PBEsol run on As1 N3 Pt2 in P2₁ (remark: doubtful: the gap is so narrow that the bands may be crossed or inverted) finished: theoretical energy gap = 0.1 eV
r²SCAN+D3(BJ) run on Hf1 S3 Se3 Zr2 in R3, -1.5% uniaxial strain along [11-20] finished: theoretical energy gap = 0.8 eV
LDA run on As2 Te1 Zn1 in R3m finished: theoretical energy gap = 0.3 eV
HSE06 run on MgBi2O6 in P42/mnm, +3% uniaxial strain along [110], other dimensions held finished: theoretical energy gap = 0.9 eV; vs observed: MgBi2O6 (P42/mnm): band gap = 1.8 eV (approximate, n-type conducting)
HSE06 run on Mo1 Ta1 W5 in Fmm2, -4.5% biaxial strain in the (001) plane, other dimensions held finished: theoretical energy gap = 0.0 eV
PBEsol run on Al1 C1 Fe2 Ru1 in P4/mmm finished: theoretical energy gap = 0.0 eV
WC run on zinc metasilicate in Ibam, +1% uniaxial strain along [001] finished: theoretical energy gap = 3.5 eV
r2SCAN run on Be2 Cd1 Hg1 Mg4 Se8 in Pm finished: theoretical energy gap = 1.6 eV
HSE06+D3 run on C₅H₅NO in P4₁2₁2, at 2 GPa finished: theoretical energy gap = 4.3 eV
HLE17 run on Ge1 Pt1 S1 in Pca2₁ finished: theoretical energy gap = 0.5 eV
HSE06 run on Ag1 Ga1 Hg2 Te4 in I4̄2m, -0.75% biaxial strain in the (001) plane finished: theoretical energy gap = 0.6 eV
HSE06 run on Hf10 Pd1 Pt1 in C2/m, on the lattice of Ti10PdPt finished: theoretical energy gap = 0.0 eV